{"compound": "monoclinic hafnium oxide", "space_group": "No. 14", "system": "Ti dopant on a Hf site adjacent to a Sn dopant on a Hf site, charge +1, spin 1/2, about C1 symmetry, nucleus: O with 3 Hf at 2.15 to 2.24 Å and 1 Ti at 2.24 Å, 2.83 Å from the atom with the most spin", "method": "HSE06", "principal ¹⁷O hyperfine value (smallest in size) [MHz]": -0.59, "principal ¹⁷O hyperfine value (middle in size) [MHz]": -0.63, "principal ¹⁷O hyperfine value (largest in size) [MHz]": -11.3, "core-polarization part of the isotropic ¹⁷O hyperfine coupling [MHz]": 2.75}
{"compound": "α-quartz silica", "space_group": "No. 154", "system": "native O interstitial adjacent to a Hf dopant on a Si site, charge +2, spin 1, about C1 symmetry, nucleus: O with 2 Si at 1.62 Å, 2.78 Å from the atom with the most spin", "method": "HSE06", "principal ¹⁷O hyperfine value (smallest in size) [MHz]": -1.80, "principal ¹⁷O hyperfine value (middle in size) [MHz]": -1.85, "principal ¹⁷O hyperfine value (largest in size) [MHz]": -6.10, "core-polarization part of the isotropic ¹⁷O hyperfine coupling [MHz]": 0.88}
{"compound": "monoclinic zirconia", "system": "N dopant on an O site adjacent to a Mg dopant on a Zr site, charge 0, spin 1/2, on the O site with 3 Zr at a mean 2.09 Å, about C1 symmetry, nucleus: O with 3 Zr at 2.03 to 2.14 Å, 2.67 Å from the atom with the most spin", "method": "HSE06", "principal ¹⁷O hyperfine value (smallest in size) [MHz]": -6.53, "principal ¹⁷O hyperfine value (middle in size) [MHz]": -6.62, "principal ¹⁷O hyperfine value (largest in size) [MHz]": -23.3, "core-polarization part of the isotropic ¹⁷O hyperfine coupling [MHz]": 4.43}
{"compound": "sapphire (alumina)", "system": "vacancy on the O sublattice adjacent to a Hf dopant on an Al site, charge -1, spin 1, about C1 symmetry, nucleus: O with 4 Al at 1.86 to 1.96 Å, 3.44 Å from the atom with the most spin", "method": "HSE06", "remark": "the ground state is unsure", "principal ¹⁷O hyperfine value (smallest in size) [MHz]": -14.6, "principal ¹⁷O hyperfine value (middle in size) [MHz]": -14.8, "principal ¹⁷O hyperfine value (largest in size) [MHz]": -19.7, "core-polarization part of the isotropic ¹⁷O hyperfine coupling [MHz]": 0.97}